{"compound": "Zr2VSe3Te3", "space_group": "P3m1", "method": "DFT (PBEsol)", "mean density of states in a window of roughly ±0.2 eV centred on E_F [states/eV per atom]": 0.456, "spin polarization near the Fermi level [%]": 49.66, "largest on-site spin moment [Bohr magnetons]": 1.319}
{"compound": "tetragonal Pt2CdCu", "space_group": "P4mm", "system": "same cell size and shape as Pt2AuCu", "method": "HSE06 hybrid DFT", "mean density of states in a window of roughly ±0.2 eV centred on E_F [states/eV per atom]": 0.327, "average Fermi velocity [10⁵ m/s]": 9.867}
{"compound": "orthorhombic SnSi3", "space_group": "Cmcm", "system": "under biaxial strain of -2.25% in the (100) plane, other dimensions fixed", "method": "WC", "mean density of states in a window of roughly ±0.2 eV centred on E_F [states/eV per atom]": 0.211}
{"compound": "orthorhombic HfTaW", "space_group": "Imma", "method": "DFT (PBEsol)", "mean density of states in a window of roughly ±0.2 eV centred on E_F [states/eV per atom]": 1.118, "G_Hill [GPa]": 69.58, "Young's modulus (Voigt–Reuss–Hill average) [GPa]": 187.1, "isotropically averaged Drude plasma energy [eV]": 4.590, "(ρλ)_avg over directions [10⁻¹⁶ Ω m²]": 9.609, "isotropic Poisson ratio (VRH)": 0.344}